Calculations on the aqueous cleavage of the Si-Cl bond of Si(SiH3)3-Cl (a cluster model of silicon after a halogen's etch) by water (3 further explicit waters, in pure water, associative path) with DLPNO-CCSD(T)/CBS//B3LYP-D4 plus ωB97M-V/SMD solvation (remark: this method missed its lab check; the change with temperature is unreliable) yield a log₁₀(k_TST/s⁻¹) per bond (pure H₂O, 80 °C) of 5.8 and a log₁₀(k_TST/s⁻¹) per bond (pure H₂O, 160 °C) of 5.6.
Calculations on the aqueous cleavage of the Sn-O bond of Sn(OH)3-OIn(OH)2(H2O) (a cluster model of an oxide of In, Ga, Zn or Sn, such as IGZO or ITO) by HF (explicit solvation by 3 further H2O, 1 mol dm⁻³ etchant, mechanism in which the metal first coordinates the new ligand) with PBE0-D3(BJ)/SMD//B3LYP-D4 (remark: this method missed its lab check; the change with temperature is unreliable; the metal has fewer neighbors than in many solids, so may react far more easily than its film; the metal may hold too few waters; ωB97M-V's barriers on metals are below measured ones; forms with a further bridge, which can be much lower, were left out) yield a log10 of the Eyring rate constant per bond (s⁻¹) at 80 °C and 1 M etchant of 5.5.